Simulation summary

Calculations on a sheet of ZrTiSnSe6 with DFT (PBE) yield an electron affinity (EA) of 5.39 eV.

With DFT-LDA, we obtain for a sheet of molybdenum(VI) oxide an electron affinity (EA) of 6.92 eV.

With PBE0@PBE, we obtain for a sheet of Al3Se2S an electron affinity (EA) of 3.34 eV.

With DFT-LDA, we obtain for a sheet of BiSb3Se6 an electron affinity (EA) of 5.17 eV.